Compound & Symmetry & Functional & Average volume per atom [Å^3/atom] \\
\hline
BaSrBiSbO$_{6}$ & P$\bar{1}$ & r²SCAN & 15.3 \\